First-principles data

r²SCAN predicts that LiLuSi (F-43m) has a density of 6.26 g/cm³, a cohesive energy of 3.84 eV/atom and a states at Fermi level of 0.10 per eV per atom. r²SCAN gives ZnSiCO (R3m) a bulk modulus of 186 GPa. r²SCAN predicts that La3B15H2 (I4/mmm) has a contrast of the reflectance between polarisations at 633 nm of 4 points, a mean ε2 of the transitions between bands from 800 to 2500 nm of 15.4, a mean absorption of a small sphere in water from 700 to 1350 nm of 22.6 μm² per μm³ and a mean absorption of a small sphere in water from 400 to 700 nm of 14.5 μm² per μm³. r²SCAN+U predicts that NiMnF6 (R-3) has a shear modulus of 40 GPa and a Young's modulus of 90 GPa. DD-RSH-CAM with spin-orbit coupling predicts that BeAl2SiAs4 (I-4) has a theoretical band gap of 1.79 eV. r²SCAN predicts that V2MnCo2NiSb3 (Imm2) has a bulk modulus of 127 GPa. r²SCAN gives MgBe2N2 (P-3m1) a density of 3.09 g/cm³, an energy above competing phases of -93 meV/atom and a cohesive energy of 4.99 eV/atom. r²SCAN+rVV10 predicts that Cs2NaInSb2 (Ibam) has a density of 4.64 g/cm³, an energy above competing phases of -74 meV/atom and a cohesive energy of 2.47 eV/atom.